MeNCH2 adsorbed on α-cristobalite SiO2(101) with 4.9 single silanols per nm², coverage 0.61 per nm², intact by r2SCAN+rVV10 => closest H···N hydrogen-bonding contact, surface O-H as donor 1.69 Å, largest change in d(C–N) from the free to the adsorbed molecule 0.005 Å, largest change in d(C–H) from the free to the adsorbed molecule -0.005 Å